Compound	Space group	Case	Method	Remark	Result	measured
Mn5Pd	P-3m1	-	PET-OMat-S (machine-learned potential)	-	bulk modulus B_0 124 GPa	-
ScMnGe	P4/nmm	-	DFT (LDA)	-	net magnetic moment μ 0.64 μ_B/atom	-
NbPt2Ni	I4/mmm	-	PET-OMat-S (machine-learned potential)	-	atomic volume 14.8 Å3/atom	-
Rb3K2HgSb2	R-3m	-	DFT-HSE06	-	atomic volume 43.5 Å3/atom	-
ordered ZnSi0.25Ge0.75O3	Cm	+3% equibiaxial strain in (010), other strain components zero	rigid-ion Morse (force field)	-	total energy per atom referenced to zero strain 6.148 meV/atom; average in-plane normal stress (+ tensile, − compressive) 1.999 GPa	-
orthorhombic potassium aluminate	-	under biaxial strain of -1.6% in the (001) plane	r2SCAN+rVV10	doubtful	direction-averaged hole mass m_h (harmonic mean) 3.210 m0	-
CsKSnF6	P312	-	DFT-HSE06	-	atomic volume 23.3 Å3/atom	-
PbGe3	P-4m2	under biaxial strain of +0.5% in the (110) plane	DFT-r2SCAN	-	N(E) within ~0.2 eV of E_F 0.082 states/eV per atom; total energy per atom referenced to zero strain 0.307 meV/atom; average in-plane normal stress (+ tensile, − compressive) 0.442 GPa	-
Mn3P	I-4	-1.6% uniaxial strain along [001]	DFT-HSE06	-	N(E) within ~0.4 eV of E_F 0.302 states/eV per atom; spin polarization around the Fermi energy -16.44 %; maximum local spin moment 3.298 μ_B	-
Zr4IrPdP2	Pm	-	DFT-r2SCAN	-	calculated density 8.283 g/cc; average nearest-neighbour interatomic distance 2.606 Å; unit-cell parameter a 5.369 Å; lattice parameter b 3.774 Å; lattice parameter c 7.636 Å; β (conventional cell) 109.9 deg	-
TaRuCu4	F-43m	-	DFT-r2SCAN	-	N(E) within ~0.2 eV of E_F 0.596 states/eV per atom; G_VRH 81.86 GPa; isotropic Young's modulus in the Voigt–Reuss–Hill (VRH) scheme 218.7 GPa; c11 363.8 GPa; c12 151.2 GPa; c44 68.67 GPa	-
Zr2Mo2CrC5	R3m	-	BEEF-vdW	-	N(E) within ~0.2 eV of E_F 0.305 states/eV per atom; spin polarization around the Fermi energy 8.93 %; maximum local spin moment 2.042 μ_B	-
AgCd2GaS4	Pmn21	-3% biaxial strain in the (001) plane	DFT-PBEsol	-	direction-averaged hole mass m_h (harmonic mean) 0.372 m0; total energy per atom referenced to zero strain 13.90 meV/atom; average in-plane normal stress (+ tensile, − compressive) -3.109 GPa	-
V7Pt	I4/mmm	-	DFT-r2SCAN	-	unit-cell parameter a 4.224 Å; lattice parameter c 11.99 Å; calculated density 8.564 g/cc; average nearest-neighbour interatomic distance 2.555 Å	-
CdSbAs	P3m1	-	DFT-PBEsol	-	atomic volume 24.1 Å3/atom	-
CdSnO3	R-3c	-	TASK	-	electron effective mass 0.22 m0	-
KZnAs	P63/mmc	on the lattice of RbZnAs	TASK	-	direction-averaged hole mass m_h (harmonic mean) 0.172 m0	-
NiPdZn10	Imm2	+0.75% [010] uniaxial strain	DFT-PBEsol	-	theoretical bandgap energy 0.00 eV	-
Nb15Cr	Cmmm	-	DFT-PBEsol	-	atomic volume 17.1 Å3/atom	-
LiTiCoSn	F-43m	-	DFT (LDA)	-	E_form -0.54 eV per atom	-
UPtGa5	P4/mmm	-	DFT-r2SCAN	not the ground state; doubtful	net magnetic moment μ 0.15 μ_B/atom	-
Ba2AuCuAs2	P-6m2	at p = 2 GPa	DFT (LDA)	-	N(E) within ~0.2 eV of E_F 0.112 states/eV per atom	-
C6H5ClN2	P-1	at p = 6 GPa	DFT (LDA)	-	theoretical lowest direct bandgap 2.080 eV	-
ordered In0.5Ga0.5Al5N5As	P1	-	DFT-PBEsol	-	theoretical bandgap energy 0.00 eV	-
GaAlN2	Cm	-	GLLB-SC	-	theoretical lowest direct bandgap 4.658 eV	-
CrN (chromium nitride)	I4/mmm	-1% [100] uniaxial strain	DFT-r2SCAN	-	N(E) within ~0.4 eV of E_F 0.102 states/eV per atom; maximum local spin moment 2.521 μ_B; total energy per atom referenced to zero strain 1.642 meV/atom; uniaxial stress (tension positive) -5.172 GPa	unstrained CrN (orthorhombic, Pnma): ordered moment = 2.4 μB (for Cr)
Bi2RuTiO6	R-3m	at p = 1.5 GPa	HSEsol	-	theoretical lowest direct bandgap 0.634 eV	-
MgMo5Se8	F-43m	-	PET-OMat-S (machine-learned potential)	-	isotropic aggregate V_P 4.727 km/s; transverse sound velocity v_t of the polycrystalline aggregate 2.132 km/s; Debye characteristic temperature from elastic data 256.4 K	-
CdSr2O3	C2/c	-	DFT-PBEsol	-	G_VRH 52.82 GPa; isotropic Young's modulus in the Voigt–Reuss–Hill (VRH) scheme 135.6 GPa; highest phonon frequency at q = 0 for the cell used in the calculation 445.0 cm⁻¹; energy relative to the Immm ordering 1.552 meV/atom; polycrystalline Poisson's ratio ν (Hill average) 0.283; isotropic aggregate V_P 5.383 km/s	-
LaZrPt2Ge2	P-3m1	keeping the LaZrNi2Ge2 lattice	DFT-HSE06	-	theoretical bandgap energy 0.00 eV	-
BeZn3TeS3	Amm2	-	DFT-r2SCAN	-	electron effective mass 0.23 m0	-
Ru3Ir	P3m1	-3.6% equibiaxial strain in (0001), other strain components zero	DFT-PBEsol	-	average nearest-neighbour interatomic distance 2.586 Å; minimum distance from Ru to its nearest neighbors 2.564 Å; longest Ru bond length in the first coordination shell 2.650 Å	-